Calculated properties

Formula; Symmetry; Functional; Result
Co₄YSi; P-6m2; r2SCAN; "crystal density 7.08 g/cm^3; energy of cohesion 4.90 eV/atom; Fermi-level density of states 0.581 per eV per atom"
Y4TaN5; I4; r2SCAN; "crystal density 7.36 g/cm^3; energy above the lowest-energy combination of other phases 63 meV atom⁻¹; energy of cohesion 6.61 eV/atom; Fermi-level density of states 0.22 per eV per atom"
Hf2RuPb; P4/nmm; r2SCAN; "crystal density 12.81 g/cm^3; energy above the lowest-energy combination of other phases 144 meV atom⁻¹; energy of cohesion 5.80 eV/atom; Fermi-level density of states 0.52 per eV per atom"
InMg₂SbN₄; Pmn2₁; r2SCAN; "crystal density 5.09 g/cm^3; energy above the lowest-energy combination of other phases 11 meV atom⁻¹; energy of cohesion 3.88 eV/atom"
Y₂SrTe₄; Pnma; r2SCAN+rVV10; "crystal density 5.40 g/cm^3; energy above the lowest-energy combination of other phases -3 meV atom⁻¹; energy of cohesion 4.74 eV/atom"
Ga₆Rb₂CsGe₇As₄; F-43m; r2SCAN+rVV10; "crystal density 5.30 g/cm^3; energy of cohesion 3.35 eV/atom; Fermi-level density of states 0.176 per eV per atom"
MnPo₂; P-3m1; r2SCAN+rVV10; "crystal density 9.01 g/cm^3; energy above the lowest-energy combination of other phases -10 meV atom⁻¹; energy of cohesion 3.01 eV/atom; Fermi-level density of states 0.43 per eV per atom"
TcTa₁₆Ba₇O₄₈; Cm; r2SCAN; "crystal density 7.01 g/cm^3; energy above the lowest-energy combination of other phases 58 meV atom⁻¹; energy of cohesion 7.10 eV/atom"